At the DFT-PBEsol level, HgCN2 (R-3m) (remark: doubtful) shows a low-frequency dielectric constant of 20.1.